Simulation summary

According to DFT-LDA, the MgBe2P2(10-11) surface (P-3m1) (14.0 Å thick film) (remark: doubtful: it includes the strain energy of another functional's geometry) has a surface energy of 0.87 J/m².
At the vdW-DF2 level, Li(Pt) in tetragonal diplatinum silicide (substituted fraction x = 1/32) shows a density of states within about 0.4 eV of the Fermi level of 0.312 states/eV per atom.
According to optPBE-vdW, the SrTlO2Br(010) surface (P2_1/m) (8.7 Å thick film) has an ionization potential of 5.79 eV.
According to PET-OMat-S (machine-learned potential), Ni3Fe5 (Cmmm) has a bulk modulus of 144 GPa.
At the DFT (PBEsol) level, Zn2Al3InSi2N8 (C2) (remark: doubtful: it relaxed to a cell whose proportions differ from the given one's by over 8%) shows a mean electron mass of 0.28 electron masses.
At the HSE06 hybrid DFT level, Hf(Ti) (site 4 of 5) in Ti5VC2N4 (Cm) (substituted fraction x = 1/15) (remark: doubtful: it includes the strain energy of another functional's geometry) shows a substitution energy of 0.16 eV.
At the r2SCANh level, Ti(In) in InAl2BN4 (P-42m) (substituted fraction x = 1/8) (remark: doubtful: the moment doesn't fit the electron count, so bands are partly filled on this k-mesh) shows a computed widest gap near the Fermi level of 3.007 eV, a computed gap between filled and empty levels of 0.000 eV, a net spin moment of the cell of 0.750 μB and a largest spin moment on one atom of 0.039 μB.
According to WC, ScPtGe (Pnma) (remark: doubtful: it includes the strain energy of another functional's geometry) has an energy of formation of -1.10 eV per atom.
According to HISS, the (010) surface of BaPdCl4 (Pbcn) (6.2 Å film) has an ionization potential of 7.66 eV.
According to SevenNet-l3i5 (machine-learned potential), LuNiAl2 (Cmcm) has a volume of 17.1 Å³ per atom.
At the r2SCAN meta-GGA level, Hf(Y) in Y2Pt3CuGa4 (C222) (substituted fraction x = 1/6) shows a density of states within about 0.4 eV of the Fermi level of 0.483 states/eV per atom.
At the HSEsol level, a film with its surfaces parallel to the (100) planes of Pd8Au3 (~8 Å slab cut parallel to {510} of the cubic parent structure, with Pt occupying the outermost Pd sites) shows a density of states within about 0.2 eV of the Fermi level of 0.642 states/eV per atom.